{"formula": "RuIrO5", "sg": "No. 4", "xc": "r2SCAN+rVV10", "maximum local moment m_max [Bohr magnetons]": 0.56, "saturation magnetisation μ_0M_s [T]": 0.00, "absolute value of the spin polarization at EF [%]": 0.00, "energy of the lowest non-ferromagnetic order relative to the ferromagnetic state [meV per magnetic atom]": -18}
{"formula": "CoGaSb2", "sg": "No. 6", "xc": "r2SCAN+rVV10", "maximum local moment m_max [Bohr magnetons]": 1.32, "saturation magnetisation μ_0M_s [T]": 0.06, "absolute value of the spin polarization at EF [%]": 2}
{"formula": "MgFeGa", "sg": "No. 139", "xc": "r2SCAN meta-GGA", "maximum local moment m_max [Bohr magnetons]": 2.78, "saturation magnetisation μ_0M_s [T]": 0.61, "absolute value of the spin polarization at EF [%]": 21, "energy of the lowest non-ferromagnetic order relative to the ferromagnetic state [meV per magnetic atom]": 13}
{"formula": "Ag2Ti(BF4)F7", "sg": "No. 81", "xc": "r2SCAN+rVV10", "maximum local moment m_max [Bohr magnetons]": 0.39, "saturation magnetisation μ_0M_s [T]": 0.00, "energy of the lowest non-ferromagnetic order relative to the ferromagnetic state [meV per magnetic atom]": -35}